First-principles data

LAK on r2SCAN geometries run on a-InGaZnO4 obtained at a quenching rate of 270 K ps⁻¹, O atom (bonded to 1 In and 3 Zn; 3.35 Å from the defect) at interstitial H (charge -1; as H on metal; nearest metals In at 1.9 Å, In at 1.9 Å, Zn at 2.9 Å, Ga at 3.1 Å and Zn at 3.7 Å) (remark: such values missed their lab check; a learned potential made the glass; usually not the lowest form at this charge) finished: ¹⁷O quadrupolar coupling constant C_Q = 2.27 MHz